First-principles data

## Si(110)–SiO$_2$ interface, model's only Si atom bonded to two O, one H and one Si in the Si in a stack
PBEsol on HSE06 geometries results
remark: atoms' shifts narrowly missed their lab check; one small model of the interface; the frozen core made Si's shifts 12% too large in test molecules
initial-state Si 2p binding-energy shift (relative to the mean line inside the Si): 0.55 eV

## Si$_{0.75}$Ge$_{0.25}$(001)/SiO$_2$ heterostructure with the Si$_{0.75}$Ge$_{0.25}$ epitaxially strained to Si, model's only Si atom bonded to two Si, one H and one O in the Si0.75Ge0.25 in a stack
PBEsol on HSE06 geometries results
remark: atoms' shifts narrowly missed their lab check; one small model of the interface; the alloy is an ordered stand-in; the frozen core made Si's shifts 12% too large in test molecules
initial-state Si 2p binding-energy shift (relative to the mean line inside the Si0.75Ge0.25): 0.18 eV